{"compound": "bare Ru(0001) versus methylated amorphous SiO2 (a model of SiOCH), with 2.8 Si-CH3 and 1.4 OH per nm²", "system": "initial uptake of (1,3-cyclohexadiene)(p-cymene)ruthenium after the inhibitor acetylacetone (enol) (100 Pa; a layer with a one-molecule gap in each cell wherever it stays), precursor at 10 Pa", "method": "transition-state theory on rev-vdW-DF2//r2SCAN+rVV10 (no better than guessing on published processes)", "remark": "this method missed its lab check on sticking probabilities; first steps on ideal surfaces, not a film's selectivity; one patch of a glass that a learned potential made; the limits are for a further step that takes 1 s or no time; the slab may have a lower form; this approach missed its lab check on selectivity; uptake on Ru(0001) is rough; uptake on SiOCH may be too low", "lower limit of log10 of the uptake rate on Ru(0001) over that on SiOCH (150 °C)": 4.0, "lower limit of log10 of the uptake rate on Ru(0001) over that on SiOCH (250 °C)": 3.3, "lower limit of log10 of the uptake rate on Ru(0001) over that on SiOCH (350 °C)": 2.8, "upper limit of log10 of the uptake rate on Ru(0001) over that on SiOCH (150 °C)": 10.3, "upper limit of log10 of the uptake rate on Ru(0001) over that on SiOCH (250 °C)": 10.9, "upper limit of log10 of the uptake rate on Ru(0001) over that on SiOCH (350 °C)": 11.3}